DFT results

| Crystal | Space group | System | Method | Result |
|---|---|---|---|---|
| FePt2Ni5 | P4/mmm, #123 | under biaxial strain of +1.5% in the (001) plane, other dimensions fixed | DFT-PBEsol | average distance from each atom to its closest neighbor 2.570 Å; min. Ni–1NN distance 2.567 Å; maximum first-shell bond length around nickel 2.603 Å |
| Ga4Se3S | P3m1, #156 | strained +3.6% in shear between [11-20] and [0001] | PBE+D3(BJ) | average distance from each atom to its closest neighbor 2.442 Å; min. Ga–1NN distance 2.391 Å; maximum first-shell bond length around gallium 2.474 Å |
| Ge2SiC | P3m1, #156 | under biaxial strain of +3% in the (0001) plane, other dimensions fixed | DFT-PBE | average distance from each atom to its closest neighbor 2.160 Å; min. Si–1NN distance 2.343 Å; maximum first-shell bond length around silicon 2.453 Å |
| dhcp Al | P63/mmc | +1.5% shear strain between [1-100] and [11-20] | DFT-PBE | average distance from each atom to its closest neighbor 2.833 Å; min. Al–1NN distance 2.833 Å; maximum first-shell bond length around aluminum 2.874 Å |
| BiVSe4 | P-6m2, #187 | strained +3% in shear between [11-20] and [0001] | PBE+D3(BJ) | average distance from each atom to its closest neighbor 2.712 Å; min. Bi–1NN distance 2.883 Å; maximum first-shell bond length around bismuth 2.884 Å |
| Ga5P2As2Sb | Imm2, #44 | with the lattice vectors of Al5P2As2Sb | DFT-PBEsol | average distance from each atom to its closest neighbor 2.445 Å; mean bond length between the Ga site and its 4 nearest neighbours 2.464 Å |
| HgZn7SeTe7 | Pm, #6 | uniaxially strained by +2% along [001], zero transverse strain | DFT-r2SCAN | average distance from each atom to its closest neighbor 2.636 Å; min. Te–1NN distance 2.635 Å; maximum first-shell bond length around tellurium 2.805 Å |
| In4SSe2Te3 | - | sheet | DFT-PBE | average distance from each atom to its closest neighbor 2.700 Å; z_max − z_min of the atomic positions 7.039 Å; lattice parameter a 4.264 Å; b-axis length 7.365 Å; mean bond length between the In site and its 6 nearest neighbours 3.053 Å |